Simulation summary

- hexagonal Ag3Au3InSn (P-6m2), (1,1) superlattice: r2SCAN cell volume per atom 18.7 A^3/atom
- Cd3ZnTeSSe2 (Pm), 2 + 2 superlattice: PBEsol mass per unit volume 5.549 g/cm^3, cell parameter a 6.931 Å, unit cell dimension b 4.229 Å, cell length c 14.71 Å, lattice angle β of the conventional cell 90.15 deg, mean S–neighbor distance (4 nearest neighbors) 2.492 Å
- tetragonal CeCu2SiGe (I4mm): PBE cell parameter a 4.124 Å, cell length c 10.02 Å, mass per unit volume 7.168 g/cm^3, mean nearest-neighbour distance 2.552 Å, mean Ce–neighbor distance (16 nearest neighbors) 3.202 Å
- GaAlN2 (Pmn21): GW (G0W0 from PBE) theoretical band-gap energy 4.11 eV
- trigonal Al2VSbO8 (P3m1), (2,2) superlattice: HSE06 theoretical band-gap energy 4.41 eV
- InScSTe2, sheet, two layers, turned 180°, S over In: HSEsol theoretical direct band gap 1.188 eV
- SnPbGeSi (Pmm2), 3 + 3 superlattice: PBEsol (remark: doubtful: the k-mesh, or the interpolation on it, may be too coarse) density of states within about 0.4 eV of the Fermi energy 0.097 states/eV per atom
- PtO2, atomically thin sheet: LDA theoretical direct band gap 2.235 eV
- In2TeSe, sheet, two layers, parallel, Se over Te: r2SCAN theoretical band-gap energy 1.23 eV
- BiSbTe3, atomically thin sheet: HSE06@PBE theoretical direct band gap 1.417 eV
- triclinic ScGaAlBP4 (P1), (2,2) superlattice: r2SCAN reciprocal of the direction-averaged inverse hole effective mass 0.768 mₑ
- In3NPAs (P3m1): PBEsol density of states within about 0.4 eV of the Fermi energy 0.123 states/eV per atom